With r2SCAN, we obtain for an O atom (bonded to 4 In; 3.21 Å from the defect) at interstitial H (charge -1; as a hydroxyl; nearest metals In at 2.5 Å, In at 2.5 Å, In at 2.8 Å, In at 3.0 Å and In at 3.1 Å) in amorphous oxide of In and Ga in the atomic ratio 3:1 (remark: not checked against measurements; a learned potential made the glass; it may ionize in a larger cell; metals trap two of the electrons, and in HSE06 such forms are almost never as stable as charge +1; includes a lasting rearrangement of the glass; without the cell's charged background, about 0.2 eV higher per unit of positive charge; with the core hole its sign may differ) an initial-state contribution to the O 1s binding energy shift from the average over O atoms in the defect-free film of -0.33 eV and an initial-state oxygen 1s core-electron binding energy minus that of the same atom without the defect of -0.18 eV. Calculations on the reaction [CH3O3S]* + Hf(NMe2)4 → NMe2* + [CH3O3S]Hf(NMe2)3* (Hf(NMe2)4 = tetrakis(dimethylamido)hafnium) at a full inhibitor layer of methanesulfonic acid (bound by MeSO3H + OH* → CH3SO3* + H2O; 4.2 per nm²) on amorphous HfO2 with 6.7 OH per nm² (1.19 nm² cell) with ωB97M-V//r2SCAN+rVV10 (remark: not checked against measurements; in the adsorbed product the ligand only bridges to the surface; one patch of a glass that a learned potential made) yield an energy change of reaction from isolated reactants to adsorbed products of 0.45 eV. With r2SCAN, we obtain for carbon at the coincidence-lattice interface of iridium (111) with the nitrogen-terminated (0001) face of WC-type TaN (solute replacing the most open Ir atom, one per 1.02 nm², 16:13 surface-cell coincidence, 13.9° rotation, strain on TaN 2.7% and 2.7%) (remark: not checked against measurements; an idealized interface, with no sites tried inside the TaN; the solute relaxes over 1 Å off that site) an E_seg relative to an interstitial site in bulk Ir (negative if bound) of -1.06 eV. With r2SCAN+rVV10, we obtain for an N atom (bonded to 2 C and Si, and to Si of the surface; one of 2 alike) of intact adsorbed SiH2(NMe2)2 on p(2×2) asymmetric-dimer reconstruction of clean Si(100) (adsorbed at an areal density of 0.85/nm²) (remark: partly dissociated, with a bond stretched by over 18%) a bonded N–C distance of 1.47 Å, a bonded N–Si distance of 2.14 Å, a N–Si bond length to the surface of 1.87 Å and a height along the surface normal, measured from the adsorbate-free slab's topmost heavy atom of 1.5 Å. With r2SCAN-D4//ωB97X-D3(BJ), we obtain for gaseous CrO2F (name: fluorodioxochromium) (remark: not checked against measurements; the double hybrid and the other functionals disagree) an ionisation energy (vertical) of 11.03 eV, an adiabatic ionization energy of 10.74 eV, a vertical electron affinity EA_v of 2.35 eV and an EA (adiabatic) of 2.83 eV. Calculations on La- and Ta-codoped o-HfO₂ (Pca2₁), La at 6.25% and Ta at 6.25% of the cation sublattice (fully relaxed (zero stress), one Hf₂₈La₂Ta₂O₆₄ SQS realization, single ferroelectric domain, Voigt axes 1 ∥ long lattice vector and 3 ∥ P counted from fluorite) with HSE06 (remark: not checked against measurements) yield a piezoelectric constant e33 of -1.45 C/m2, a piezoelectric constant e31 of -2.22 C/m2, a piezoelectric constant e32 of -1.45 C/m2, a piezoelectric constant e15 of -0.35 C/m2 and a piezoelectric constant e24 of 0.55 C/m2. Calculations on WF₆/θ-TaN(0001) with a full monolayer of NH on the next-layer N positions (molecular adsorption, coverage 1.12 nm⁻²) with r2SCAN+rVV10 (remark: the program warned about an electronic state; an idealized termination) yield a surface distortion energy of 0.03 eV, an E_def(adsorbate) of 0.21 eV, an interaction energy between the deformed adsorbate and the deformed surface of -1.24 eV and a nonlocal vdW term of the adsorption energy of -0.26 eV. Calculations on the gas-phase dissociative ionization e⁻ + ZnCl2(PMe3) → ZnCl(PMe3) + Cl⁺ + 2 e⁻ with ωB97M-V//ωB97X-D3(BJ) (remark: not checked against measurements) yield a thermochemical onset at 0 K of 17.67 eV. With r2SCAN+rVV10 with HSE06 band edges, we obtain for a Si interstitial defect (Siᵢ) in hexagonal BN (remark: a lower state may be missing; such peaks were too low in GaN) a photoluminescence peak energy for radiative recombination of a conduction-band electron with the defect in charge state +1 of 1.53 eV. Calculations on SiF2CH3 adsorbed on Si-terminated NbSi2(10-12) with rev-vdW-DF2 (remark: this method missed its lab check) yield a formation energy ΔE_f with respect to gaseous CH₄, SiH₄, HF and H₂ of -2.96 eV. With DLPNO-CCSD(T)/CBS//B3LYP-D4 plus ωB97M-V/SMD solvation, we obtain for the Si–Cl bond-breaking reaction of SiH₃-Cl with HF in water (extra explicit waters: 3, etchant: 1 M, mechanism: associative) (remark: this method missed its lab check; no saddle was found, so a constrained structure stands in for it) a G_rel(TS2) at 25 °C (Si–Cl bond rupture, isolated reactants = 0) of 42.7 kJ mol⁻¹. Calculations on gaseous Co(CO)(NO)(N2) (name: carbonyl(dinitrogen)(nitrosyl)cobalt) with ωB97M-V//ωB97X-D3(BJ) (remark: spin-contaminated; not a one-electron transition, so may not be a spectrum's first strong band) yield a cation relaxation energy (E_relaxed − E_neutral geometry) of -0.42 eV. Calculations on an O atom (neighbours Zn at 1.89 Å (which has 4 O), In at 2.04 Å (6 O), In at 2.04 Å (5 O)) in amorphous InGaZnO4 (cooled at 3 K/ps) (defect-free, quenched sample 1, 1 eV broadening, energy scale calibrated to ZnO's measured peak) with LAK with a full core hole on r2SCAN geometries (remark: such values missed their lab check; a learned potential made the glass) yield a leading-edge position of the O K-edge XAS at σ_abs = 0.25 Mb of 531.61 eV, a normalized first moment of the O K-edge XAS spectrum over 528–548 eV of 538.42 eV, an energy position of peak 1 of 5 in the O K-edge X-ray absorption near-edge structure of 534.4 eV, a position of the 2nd of 5 oxygen K-edge absorption peaks of 536.7 eV, an energy of the 3rd of 5 peaks in the O K-edge XAS spectrum of 539.3 eV and a photon energy of the 4th of 5 absorption maxima at the oxygen K edge of 544.7 eV. With BEEF-vdW on rescaled rev-vdW-DF2 geometries, we obtain for As in place of one Mo atom 4.6 Å below the Si-terminated hexagonal MoSi2(10-11) surface (remark: the same calculation in rev-vdW-DF2 missed its lab check on pure metals) a ΔE for host + AsH₃(g) → host with As in place of one Mo + 3/2 H₂(g) + Mo(s) of 4.20 eV. Calculations on single Ti atom on freestanding pristine monolayer 1T-PtS₂ with RPBE on r2SCAN+rVV10 geometries (remark: the same calculation in r2SCAN+rVV10 missed its lab check; may not be converged) yield a penetration transition-state energy vs. free atom of -3.40 eV. Calculations on a Ti atom occupying a Ga lattice site (Ti_Ga) in corundum-type Ga₂O₃ (charge state +1, free-carrier scattering neglected, defect concentration 1 × 10²⁰ cm⁻³, directionally averaged) with HSE06 (partly with r2SCAN force constants) + T-matrix and Boltzmann transport (remark: the same calculation in r2SCAN missed its lab check on dopants that give free carriers) yield a lattice thermal conductivity κ_L at room temperature in the mass-only approximation for defect scattering of 14.6 W/m·K.